orthorhombic Li3CrMnP2 (Pccm) by r2SCAN => average volume per atom 14.2 A^3/atom
monoclinic Ra3BaGe2 (P21/m) by r2SCAN+rVV10 => average volume per atom 41.0 A^3/atom
tetragonal La4Cu6O4Se5 (I4/mmm) by r2SCAN => average volume per atom 17.8 A^3/atom
orthorhombic PbSnS2 (Pmc21) by HSEsol => average volume per atom 24.5 A^3/atom